{"formula": "TiSnPtS6", "sg": "R3", "case": "+1.2% biaxial strain in the (0001) plane", "xc": "rVV10", "atomic volume [Å³/atom]": 21.5}
{"formula": "Ni2AuCd", "sg": "P4/mmm", "case": "-1% uniaxial strain along [100]", "xc": "BEEF-vdW", "atomic volume [Å³/atom]": 15.1}
{"formula": "CdZr2Au3", "sg": "P4/mmm", "xc": "DFT-LDA", "electronic density of states near the Fermi level (within about 0.2 eV) [states/eV per atom]": 0.708}
{"formula": "TaNbMo4", "sg": "P-3m1", "xc": "optB88-vdW", "electronic density of states near the Fermi level (within about 0.2 eV) [states/eV per atom]": 0.527}
{"formula": "CdZn5SSe5", "sg": "Cm", "case": "+1.2% shear strain between [001] and [010]", "xc": "r2SCAN meta-GGA", "energy difference ΔE with respect to the unstrained lattice [meV/atom]": 0.246, "shearing stress (τ) [GPa]": 0.284}
{"formula": "tetragonal ZnAu2Al", "sg": "P4/mmm", "case": "on the lattice of MgAu2Al", "xc": "DFT (PBEsol)", "electronic density of states near the Fermi level (within about 0.2 eV) [states/eV per atom]": 0.250, "mean Fermi velocity ⟨v_F⟩ [10⁵ m/s]": 12.22}
{"formula": "GaAl2NP2", "sg": "Imm2", "case": "at 3 GPa", "xc": "HSE06 hybrid DFT", "computed energy band gap [eV]": 1.38}
{"formula": "monoclinic InGa3As3N", "sg": "Pm", "case": "+3.6% uniaxial strain along [001]", "xc": "DFT (PBEsol)", "computed energy band gap [eV]": 0.00}
{"formula": "rhombohedral Te2Se", "sg": "R3m", "case": "-3% biaxial strain in the (0001) plane, other dimensions held", "xc": "r2SCAN0", "computed energy band gap [eV]": 1.23}
{"formula": "TlAlPAs", "sg": "P-4m2", "xc": "PET-OMAD-S (machine-learned potential)", "bulk modulus B_0 [GPa]": 62}
{"formula": "tetragonal ordered LiIn0.5Al0.5Se2", "sg": "I-4", "xc": "PET-OMAD-S+D3(BJ) (machine-learned potential)", "atomic volume [Å³/atom]": 23.2}
{"formula": "orthorhombic AtCl3", "sg": "Cmc21", "xc": "rev-vdW-DF2", "lowest Γ-point phonon frequency excluding acoustic modes (imaginary reported as negative) [cm-1]": 43.41}